| crystal | system | functional | remark | result |
|---|---|---|---|---|
| the reaction RuCl2(CO)3* → RuCl(CO)3* + Cl* on Ru/Si-terminated CsCl-type RuSi(110) | - | harmonic transition-state theory on RPBE//rev-vdW-DF2 | - | log10 of the forward rate coefficient in s⁻¹ at 200 °C 11.0; log10 of the forward rate coefficient in s⁻¹ at 300 °C 11.4; log10 of the forward rate coefficient in s⁻¹ at 400 °C 11.6; log10(k_rev/s⁻¹) at 300 °C, per site at unit coverages 8.9; log10 of the reactive sticking probability at 300 °C 0.0 |
| decomposition of surface-bound AlH(CH3)Cl to surface-bound AlHCl and CH3 on aluminum-terminated RuAl(100) | - | harmonic transition-state theory on rev-vdW-DF2 | this method missed its lab check on barriers | log10 of the forward rate coefficient in s⁻¹ at 200 °C -0.4; log10 of the forward rate coefficient in s⁻¹ at 300 °C 1.9; log10 of the forward rate coefficient in s⁻¹ at 400 °C 3.6; log10(k_rev/s⁻¹) at 300 °C, per site at unit coverages 5.8; log10 of the reactive sticking probability at 300 °C 0.0 |
| HCOO* → CO2* + H* on Ni(111) | - | harmonic transition-state theory on optB88-vdW//rev-vdW-DF2 | the same calculation in rev-vdW-DF2 missed its lab check on barriers | log10 of the forward rate coefficient in s⁻¹ at 200 °C 2.9; log10 of the forward rate coefficient in s⁻¹ at 300 °C 4.7; log10 of the forward rate coefficient in s⁻¹ at 400 °C 6.0; log10(k_rev/s⁻¹) at 300 °C, per site at unit coverages 3.4 |
| the reaction Ti(CH3CH(CH3)O)* + H* → Ti* + CH3CH(CH3)OH* on Al-terminated γ-TiAl(110) | - | harmonic transition-state theory on rev-vdW-DF2 | this method missed its lab check on barriers; the saddle is only one stage's, and another may be higher; DFT didn't follow the whole path | 200 °C forward rate constant per site at unit coverages, log10(k/s⁻¹) -11.4; 300 °C forward rate constant per site at unit coverages, log10(k/s⁻¹) -7.0; 400 °C forward rate constant per site at unit coverages, log10(k/s⁻¹) -3.9; log10(k_rev/s⁻¹) at 300 °C, per site at unit coverages 9.7 |
| the reaction MoO2Br2* + Si* → MoO2Br* + SiBr* on Si-terminated Mo3Si(110) | - | harmonic transition-state theory on RPBE//rev-vdW-DF2 | the saddle has no imaginary mode on a rigid slab; the barrier may be too low, as DFT didn't follow the whole path | 200 °C forward rate constant per site at unit coverages, log10(k/s⁻¹) 4.4; 300 °C forward rate constant per site at unit coverages, log10(k/s⁻¹) 5.8; 400 °C forward rate constant per site at unit coverages, log10(k/s⁻¹) 6.8; log10(k_rev/s⁻¹) at 300 °C, per site at unit coverages 3.0 |
| elementary step *BN → *B + *N on the Al/Ni-terminated (110) surface of NiAl | - | harmonic transition-state theory on rev-vdW-DF2 | this method missed its lab check on barriers | log10 of the forward rate coefficient in s⁻¹ at 200 °C -5.7; log10 of the forward rate coefficient in s⁻¹ at 300 °C -2.5; log10 of the forward rate coefficient in s⁻¹ at 400 °C -0.1; log10(k_rev/s⁻¹) at 300 °C, per site at unit coverages 3.6 |
| CH3N(CH3)CHCH(CH3)O(ads) → CH3N(CH2)CHCH(CH3)O(ads) + H(ads) on Si-terminated NiSi2(111) | - | harmonic transition-state theory on rev-vdW-DF2 | this method missed its lab check on barriers; no saddle was found on the path | log10 of the forward rate coefficient in s⁻¹ at 200 °C 5.1; log10 of the forward rate coefficient in s⁻¹ at 300 °C 6.5; log10 of the forward rate coefficient in s⁻¹ at 400 °C 7.5; log10(k_rev/s⁻¹) at 300 °C, per site at unit coverages 4.1 |
| CH3CCH2(ads) → CH2CCH2(ads) + H(ads) on ε-TaN(10-11) (N termination) | - | harmonic transition-state theory on optB88-vdW//rev-vdW-DF2 | the same calculation in rev-vdW-DF2 missed its lab check on barriers | log10 of the forward rate coefficient in s⁻¹ at 200 °C 10.2; log10 of the forward rate coefficient in s⁻¹ at 300 °C 10.7; log10 of the forward rate coefficient in s⁻¹ at 400 °C 11.1; log10(k_rev/s⁻¹) at 300 °C, per site at unit coverages 2.8 |
| the reaction N2* → 2 N* on Si-terminated hexagonal MoSi2(10-11) | - | harmonic transition-state theory on rev-vdW-DF2 | this method missed its lab check on barriers; the surface itself rearranges | log10 of the forward rate coefficient in s⁻¹ at 200 °C 5.3; log10 of the forward rate coefficient in s⁻¹ at 300 °C 6.5; log10 of the forward rate coefficient in s⁻¹ at 400 °C 7.3 |
| the reaction TiCp(NH)* → Ti(Cp)* + NH* on N/Ti-terminated TiN(100) | - | harmonic transition-state theory on optB88-vdW//rev-vdW-DF2 | the same calculation in rev-vdW-DF2 missed its lab check on barriers; the saddle has no imaginary mode on a rigid slab | log10 of the forward rate coefficient in s⁻¹ at 200 °C -12.7; log10 of the forward rate coefficient in s⁻¹ at 300 °C -8.2; log10 of the forward rate coefficient in s⁻¹ at 400 °C -5.1; log10(k_rev/s⁻¹) at 300 °C, per site at unit coverages 10.3 |
| the reaction IrCl* → Ir* + Cl* on Ir(111) precovered with 7.8 CO per nm² | 1.03 nm² cell | harmonic transition-state theory on optB88-vdW//rev-vdW-DF2 | the same calculation in rev-vdW-DF2 missed its lab check on clean surfaces' barriers; the layer rearranges into a higher form than its reference, and a lower one may exist | log10 of the forward rate coefficient in s⁻¹ at 200 °C -2.7; log10 of the forward rate coefficient in s⁻¹ at 300 °C -0.1; log10 of the forward rate coefficient in s⁻¹ at 400 °C 1.7; log10(k_rev/s⁻¹) at 300 °C, per site at unit coverages 7.4 |
| reaction Mo(N(CH3)2)4* → Mo(N(CH3)2)3* + N(CH3)2* on Mo(110) precovered with 1.7 N(CH3)2 per nm² | slab cell with a surface area of 1.75 nm² | harmonic transition-state theory on RPBE//rev-vdW-DF2 | may be too fast, as any rise to the separated fragments isn't counted; the reactant is unbound in this method, so this means little | log10 of the forward rate coefficient in s⁻¹ at 200 °C 13.0; log10 of the forward rate coefficient in s⁻¹ at 300 °C 13.0; log10 of the forward rate coefficient in s⁻¹ at 400 °C 13.0 |
| CH3C(O)2CC(CH)O* fragmentation step giving CH3C(O)O* + CHC(C)O* on an Ru(10-15) slab | - | harmonic transition-state theory on rev-vdW-DF2 | this method missed its lab check on barriers | log10 of the forward rate coefficient in s⁻¹ at 200 °C 6.1; log10 of the forward rate coefficient in s⁻¹ at 300 °C 7.5; log10 of the forward rate coefficient in s⁻¹ at 400 °C 8.4; log10(k_rev/s⁻¹) at 300 °C, per site at unit coverages -3.3 |
| SiHF2* → SiF2* + H* on C49 TiSi2(021) (Si-terminated, a < c < b setting) | - | harmonic transition-state theory on optB88-vdW//rev-vdW-DF2 | the same calculation in rev-vdW-DF2 missed its lab check on barriers; the barrier may be too low, as DFT didn't follow the whole path | log10 of the forward rate coefficient in s⁻¹ at 200 °C 7.9; log10 of the forward rate coefficient in s⁻¹ at 300 °C 8.8; log10 of the forward rate coefficient in s⁻¹ at 400 °C 9.5; log10(k_rev/s⁻¹) at 300 °C, per site at unit coverages 6.8 |
| Al(C2H5)I(a) → Al(C2H5)(a) + I(a) on Al3Sc(111)-Al/Sc | - | harmonic transition-state theory on r2SCAN+rVV10//rev-vdW-DF2 | the same calculation in rev-vdW-DF2 missed its lab check on barriers | log10 of the forward rate coefficient in s⁻¹ at 200 °C 12.4; log10 of the forward rate coefficient in s⁻¹ at 300 °C 12.4; log10 of the forward rate coefficient in s⁻¹ at 400 °C 12.4; log10(k_rev/s⁻¹) at 300 °C, per site at unit coverages 10.7 |
| the reaction Cu(iPr-amd)* + H* → Cu* + HiPr-amd* on Al-terminated θ-CuAl2(001) | HiPr-amd: N,N'-diisopropylacetamidine, iPr-amd: N,N'-diisopropylacetamidinate | harmonic transition-state theory on rev-vdW-DF2 | this method missed its lab check on barriers; the saddle is only one stage's, and another may be higher; DFT didn't follow the whole path | 200 °C forward rate constant per site at unit coverages, log10(k/s⁻¹) -1.6; 300 °C forward rate constant per site at unit coverages, log10(k/s⁻¹) 1.0; 400 °C forward rate constant per site at unit coverages, log10(k/s⁻¹) 2.8 |